Computed values

According to LC-ωPBE-D3(BJ)/SMD//B3LYP-D4, acid hydrolysis of the Si–N bond in the silicon nitride cluster model Si(OH)3-NH2 by H3O⁺ in aqueous solution (1 further explicit water, etchant at 1 mol/L, associative path) (remark: this method missed its lab check; with so few waters the separated reactants lie too high, so the etchant seems too reactive; ωB97M-V's Si-N barriers are far below those from measured etch rates) has a Gibbs energy barrier at 25 °C (largest rise from the reactants or any minimum reached first) of 41.0 kJ/mol and a log10 of the Eyring rate per bond in s⁻¹ (25 °C, 1 mol/L of etchant) of 5.6. According to r2SCAN+rVV10, Mg_Hf at the 180° domain wall on (010) in polar orthorhombic Hf0.5Zr0.5O2 (space group Pca2_1) (opposite sign of tetragonal distortion in the two domains, no polar-layer offset, local Pbca structure, cations layered along [001], defect of charge -2 at fractional coordinates (0, 0, 0) of the paraelectric parent, wall area 53 Å² per defect) (remark: not checked against measurements; uncorrected for its images' field, which can attract the wall) has a binding energy to the wall (positive if they attract) of 0.038 eV and a size of its energy difference between the two domains of 0.000 eV. At the r2SCAN+rVV10 in VASP level, SiMe3(OH) adsorbed on hydroxylated monoclinic ZrO2(-111), with 4.5 bridging OH per nm² (not dissociated, surface concentration 0.75E14 cm-2) (remark: not checked against measurements; at best metastable, as a reacted form is lower in r2SCAN+rVV10; a bond of the surface opens) shows an adsorption energy (negative if bound) of -1.49 eV. At the transition-state theory on r2SCAN+rVV10 level, the reaction O-H* + MoCl5 → O-MoCl4* + HCl on a-TiO2 slab with 4.1 surface OH per nm² (in-plane cell area 1.46 nm², pressure of the gas 10 Pa) (remark: this method missed its lab check on sticking probabilities; includes a surface proton's move; one patch of a glass that a learned potential made; with estimated vibrations) shows a log10 of the net rate per site in s⁻¹, ignoring competing reactions (150 °C) of 4.2, a log10 of the net rate per site in s⁻¹, ignoring competing reactions (250 °C) of 4.1, a log10 of the net rate per site in s⁻¹, ignoring competing reactions (350 °C) of 4.1 and a log10 of the net rate per site in s⁻¹, ignoring competing reactions (450 °C) of 3.9. According to rev-vdW-DF2//r2SCAN+rVV10, the reaction SiMe3(NMe2) → SiMe3* + NMe2* (SiMe3(NMe2) = (dimethylamino)trimethylsilane) on amorphous Al2O3 surface with 7.2 F atoms per nm² (1.11 nm² of surface per supercell) (remark: r2SCAN+rVV10 missed its lab check on barriers; one patch of a glass that a learned potential made; the slab has a lower form) has an activation barrier (from the adsorbed state) of 2.10 eV and a transition-state energy (relative to the separated reactants) of 0.34 eV. According to r2SCAN+rVV10//rev-vdW-DF2, the decomposition of SiHN(CH3)2* into N(CH3)2* + SiH* on the Si-terminated (021) facet of TiSi2 in the C49 structure (cell axes a < c < b) (remark: the same calculation in rev-vdW-DF2 missed its lab check) has an activation barrier from the adsorbed reactant of 0.25 eV. At the ωB97M-V/C-PCM//B3LYP-D4 level, aqueous-phase oxidative attack of H2O2 on the Ge–Ge bond of a Ge(GeH3)F2-GeH3 cluster representing germanium (stepwise oxidative pathway, 1 M etchant, 3 added explicit waters) (remark: this method missed its lab check) shows a Gibbs energy of the reactant complex relative to the separated reactants (25 °C) of 18.6 kJ/mol, a Gibbs energy of the first transition state relative to the separated reactants (Ge-O forms and 2 H transfers, 25 °C) of 59.9 kJ/mol, a Gibbs energy of the intermediate relative to the separated reactants (adduct, 25 °C) of 59.0 kJ/mol, a Gibbs energy of the second transition state relative to the separated reactants (Ge-O forms, Ge-Ge breaks and O-O breaks, 25 °C) of 121.9 kJ/mol and a Gibbs energy of the product complex relative to the separated reactants (25 °C) of -351.3 kJ/mol. At the r2SCAN-D4/SMD//B3LYP-D4 level, the aqueous cleavage of the Ti-N bond of Ti(OOH)(OH)2-NHTi(OH)3 (a cluster model of titanium nitride in peroxide) by HO2⁻ (keeping its O-O bond) (3 further explicit waters, etchant at 1 mol/L, a path on which the metal first binds the new group) (remark: this method missed its lab check; includes the metal's uptake of water; the metal may hold too few waters; forms with a further bridge, which can be much lower, were left out) shows a Gibbs energy of the reactant complex relative to the separated reactants (25 °C) of -36.6 kJ/mol, a Gibbs energy of the first intermediate relative to the separated reactants (with the bond whole and a new group other than water on the metal, 25 °C) of -31.8 kJ/mol, a Gibbs energy of the second transition state relative to the separated reactants (2 H transfers, 25 °C) of -14.7 kJ/mol, a Gibbs energy of the second intermediate relative to the separated reactants (with the bond whole and a new group other than water on the metal, 25 °C) of -57.5 kJ/mol, a Gibbs energy of the third transition state relative to the separated reactants (Ti-O forms and H transfer, 25 °C) of -52.5 kJ/mol and a Gibbs energy of the third intermediate relative to the separated reactants (with the bond whole and a new group other than water on the metal, 25 °C) of -73.9 kJ/mol. According to r2SCAN+rVV10//rev-vdW-DF2, BBr3 adsorbed on Mo(111) (remark: the same calculation in rev-vdW-DF2 missed its lab check on binding energies; some starts fell apart, so it may be short-lived) has a harmonic free energy of adsorption at 10 Pa (200 °C) of -2.15 eV, a harmonic free energy of adsorption at 10 Pa (300 °C) of -1.90 eV and a harmonic free energy of adsorption at 10 Pa (400 °C) of -1.65 eV. At the harmonic transition-state theory on r2SCAN+rVV10//rev-vdW-DF2 level, the decomposition of surface-bound CHNH2 to surface-bound CHNH and hydrogen adatom on Ru(10-11) (remark: the same calculation in rev-vdW-DF2 missed its lab check on barriers) shows a log10 of the forward rate constant in s⁻¹ (200 °C) of 7.3, a log10 of the forward rate constant in s⁻¹ (300 °C) of 8.3, a log10 of the forward rate constant in s⁻¹ (400 °C) of 9.0 and a log10 of the backward rate constant in s⁻¹ (300 °C, per site at unit coverages) of -0.4. According to B2GP-PLYP-D3(BJ)//ωB97X-D3(BJ), the gas-phase dissociation AlH3(NCMe) → AlH2(NCMe) + H (NCMe: acetonitrile) (remark: not checked against measurements) has a bond dissociation energy at 0 K of 3.37 eV. According to RPBE//rev-vdW-DF2, the elementary step *H2O + *O → 2 *OH over Ir(211) has an activation barrier from the separately adsorbed reactants of 0.28 eV.